## Rb$_2$Na$_2$ZrS$_3$Se (P1)
SG4 results
remark: doubtful: it includes the strain energy of another functional's geometry
ΔE$_f$: -1.22 eV per atom

## cubic ZrO2 (Fm-3m)
PBEsol results
bulk elastic modulus: 254 GPa
measured: ZrO2 (cubic, Fm-3m): bulk modulus 239 GPa (film, nanostructure, nanocrystalline, 5-10 nm grains, stabilizer-free, derived from indentation, nanoindentation)

## WMoPtAl9 (P312)
HSE06 results
remark: doubtful: it includes the strain energy of another functional's geometry
ΔE$_f$: -0.29 eV per atom

## CdHg$_2$STe$_2$ (P3m1)
PBEsol results
bulk elastic modulus: 46 GPa

## disodium cyanamide (C2/m)
HSE06 results
mean atomic volume: 13.1 Å^3/atom

## Na3BiS4 (I-42m), on the lattice of Ag3BiS4
evGW@r²SCAN results
calculated direct gap E$_g$,dir: 3.870 eV

## HfW$_2$Si$_2$C$_5$ (R3m)
r2SCAN results
mean atomic volume: 12.4 Å^3/atom

## nickel germanate (Fd-3m), (001)-plane biaxial strain: -1%
PET-OMat-S (machine-learned potential) results
mean atomic volume: 10.2 Å^3/atom